Computed values

## ordered TaTe<sub>1.5</sub>S<sub>0.5</sub> in P-1, No. 2
r2SCAN+rVV10 results
remark: metallic, and in good metals electrons carry most of the heat
Pugh's ratio B/G: 1.70
longitudinal wave speed c<sub>L</sub>: 2.89 km/s
sound velocity v<sub>T</sub> (shear mode): 1.66 km/s
mean sound velocity v<sub>m</sub>: 1.84 km/s
Debye temperature (Θ<sub>D</sub>): 186 K
amorphous limit of the lattice thermal conductivity: 0.40 W m⁻¹ K⁻¹

## ScPd<sub>2</sub>Al<sub>4</sub> in Pnma, No. 62
DFT (r2SCAN) results
scandium 3d density of states at the Fermi energy per eV per scandium atom: 0.85
palladium 4d density of states at the Fermi energy per eV per palladium atom: 0.14
aluminum 3p density of states at the Fermi energy per eV per aluminum atom: 0.31